mBEEF gives the (001) surface of Ti6CN2 in P42/mnm (4.6 Å film) a work function of 3.23 eV.
HSE gives the (110) surface of AgBaBiSr in F-43m, no. 216 (film thickness 8.6 Å) (remark: doubtful) a calculated smallest direct gap of 0.425 eV.
GGA-PBEsol predicts that CoPtSi2 in P2_1, no. 4 has a volume of 12.4 Å³/atom.
HSE predicts that the (010) surface of Bi2GeSe5Sn in Cm, no. 8 (film thickness 5.8 Å) has an electron affinity of 3.32 eV.
r²SCAN gives CoGe4NiRu2 in Cm, no. 8 a shortest distance between two atoms of 2.272 Å.
GGA-PBEsol predicts that the (100) surface of MnNb2Si2 in P4/mbm, no. 127 (film thickness 12.6 Å) (remark: not the ground state) has a surface energy of 2.88 J/m2.
PBEsol+DMFT gives a substitutional Fe impurity at the Ni site in NiRu2Sc3 in P4/mmm, no. 123 (substituted fraction x = 1/4) a largest lasting moment of a d shell in the paramagnet of 2.007 μB and a largest instantaneous moment of a d shell of 2.346 μB.
DFT-LDA predicts that the (0001) surface of ScIr2Ga4 in R-3m (20.7 Å film) has a density of states within about 0.2 eV of the Fermi level of 0.507 states/eV per atom.
TM predicts that AgCuPd4Sc6 in I4/mmm, no. 139 has a density of states within about 0.4 eV of the Fermi level of 0.744 states/eV per atom.
GGA-PBEsol predicts that RhRu3Zr4 in Amm2, no. 38 has an energy of formation of -0.57 eV/atom.
TASK predicts that Au4InSb in P2/c, no. 13 has a density of states within about 0.4 eV of the Fermi level of 0.325 states/eV per atom.
DFT-LDA gives the (010) surface of BaF4Mg in Cmcm, no. 63 (film thickness 7.2 Å) (remark: doubtful: it includes the strain energy of another functional's geometry) a surface energy of 0.37 J/m2.
PET-OMat-S (machine-learned potential) predicts that the (0001) surface of Al4Pt2Rh in R-3m, no. 166 (film thickness 13.7 Å) has a surface energy of 1.28 J/m2.
HSE12s predicts that the (100) surface of Mg4Zr5 in I4/mmm, no. 139 (film thickness 9.4 Å) has a density of states within about 0.2 eV of the Fermi level of 0.846 states/eV per atom.
r²SCAN gives the (010) surface of brookite O2Ti (film thickness 9.2 Å) an ionization energy of 8.25 eV. Experimentally, O2Ti (phase not stated) has an ionisation energy of 7.3 eV.
DFT-LDA gives I6In2RbY in R3, no. 146 a volume of 42.4 Å³/atom.
HSE predicts that Ge4SSeTe2 in R3m, no. 160 has a calculated widest gap near the Fermi level of 0.565 eV and a calculated gap between filled and empty levels of 0.565 eV.
DFT-LDA predicts that the (110) surface of NbV4W5 in P4/mmm, no. 123 (film thickness 8.7 Å) has a calculated band gap of 0.00 eV.
HSEsol predicts that a slab cut parallel to the (001) plane of Ag5Sc6Sn (roughly 7 Å in thickness, corresponding to a {110} face of the cubic parent) has a work function of 3.75 eV.
TM gives Ag3C6K2Rb in C2/m, no. 12 an energy of mixing from KAgC2 and RbAgC2 in the P4/mmm structure of 3.356 meV/atom.
r²SCAN+rVV10 gives the (11-20) surface of CrCsSe2 in R-3m, no. 166 (film thickness 7.7 Å) a largest spin moment on one atom of 3.227 μB.
HSE gives RuV3 in Fm-3m, no. 225 (remark: doubtful: it includes the strain energy of another functional's geometry) an energy of formation of -0.39 eV/atom.
r²SCAN+rVV10 gives MgSb2Sr2 in Cmc2_1, no. 36 (remark: doubtful: it includes the strain energy of another functional's geometry) an energy of formation of -1.11 eV/atom.
HSE predicts that a neutral Pd vacancy (8-fold site) in In4Pd3Pt in R-3m, no. 166 (supercell size: 32 atoms) has a density of states within about 0.4 eV of the Fermi level of 0.304 states/eV per atom.